Calculated properties

Compound	System	Method	Remark	Result
low-density amorphous structure of InGaZnO4 at 5.53 grams per cubic centimetre	O atom (bonded to 1 In, 1 Ga and 1 Zn; 2.92 Å from the defect) at an O vacancy holding one H (charge -1; as H on metal; the missing O was bonded to 1 In, 2 Ga and 1 Zn; nearest metals Ga at 1.8 Å, In at 2.5 Å, Ga at 2.5 Å, Zn at 2.7 Å and Zn at 2.9 Å)	r²SCAN	such values missed their lab check; a learned potential made the glass; it may ionize in a larger cell; metals trap two of the electrons, and in HSE06 such forms are almost never as stable as charge +1; includes a lasting rearrangement of the glass	oxygen-17 quadrupolar coupling C_Q -4.56 MHz; ηQ 0.83
non-crystalline In2O3	O atom (bonded to 4 In; 2.83 Å from the defect) at interstitial H (charge +1; as a hydroxyl; nearest metals In at 2.6 Å, In at 2.6 Å, In at 2.7 Å, In at 3.1 Å and In at 3.3 Å)	LAK on r²SCAN geometries	such values missed their lab check; a learned potential made the glass	oxygen-17 quadrupolar coupling C_Q -2.75 MHz
non-crystalline In-Ga oxide of metal composition In:Ga = 1:5	O atom (bonded to 3 Ga; 2.18 Å from the defect) at an O vacancy holding two H (charge 0; as two H on metals; the missing O was bonded to 3 Ga; nearest metals Ga at 2.0 Å, Ga at 2.0 Å, Ga at 2.5 Å, Ga at 3.2 Å and Ga at 3.6 Å)	LAK on r²SCAN geometries	such values missed their lab check; a learned potential made the glass	oxygen-17 quadrupolar coupling C_Q 7.31 MHz